{"compound": "gas-phase ion-pair formation e⁻ + W(CO)5(py) → W(CO)4(py)⁻ + CO⁺ + e⁻", "system": "py: pyridine", "method": "B2GP-PLYP-D3(BJ)//ωB97X-D3(BJ)", "remark": "not checked against measurements", "thermochemical threshold at 0 K [eV]": 14.42}
{"compound": "gas-phase dissociative ionization e⁻ + SbMe2(NHtBu) → SbMe(NHtBu)⁺ + CH3 + 2 e⁻", "method": "r2SCAN-D4//ωB97X-D3(BJ)", "remark": "not checked against measurements", "thermochemical threshold at 0 K [eV]": 8.54}
{"compound": "gas-phase dissociative ionization e⁻ + P(NH2)(OtBu)2 → P(NH2)(OtBu) + OtBu⁺ (rearranged) + 2 e⁻", "method": "r2SCAN-D4//ωB97X-D3(BJ)", "remark": "not checked against measurements", "thermochemical threshold at 0 K [eV]": 9.52}
{"compound": "gas-phase electron-impact dissociative ionization of Fe(CO)3·py to Fe(CO)3⁺ + neutral pyridine, with 2 electrons outgoing", "system": "py: pyridine", "method": "ωB97M-V//ωB97X-D3(BJ)", "remark": "not checked against measurements; far from the other functionals", "thermochemical threshold at 0 K [eV]": 7.94}
{"compound": "gas-phase dissociative electron attachment e⁻ + CrCpF → CrF + Cp⁻", "method": "PBE0-D3(BJ)//ωB97X-D3(BJ)", "remark": "not checked against measurements", "thermochemical threshold at 0 K [eV]": 1.35}
{"compound": "gas-phase dissociative ionization e⁻ + Nb(O)HEt2 → NbHEt2⁺ + O + 2 e⁻", "method": "r2SCAN-D4//ωB97X-D3(BJ)", "remark": "not checked against measurements", "thermochemical threshold at 0 K [eV]": 14.03}
{"compound": "gas-phase dissociative ionization e⁻ + ScH(iPr)2 → ScH(iPr)⁺ + iPr + 2 e⁻", "method": "ωB97M-V//ωB97X-D3(BJ)", "remark": "not checked against measurements", "thermochemical threshold at 0 K [eV]": 8.26}
{"compound": "inelastic electron scattering off gas-phase WF6(tetrahydrofuran) yielding the ion pair WF5(tetrahydrofuran)⁺ + F⁻", "system": "thf: tetrahydrofuran", "method": "B2GP-PLYP-D3(BJ)//ωB97X-D3(BJ)", "remark": "not checked against measurements", "thermochemical threshold at 0 K [eV]": 7.94}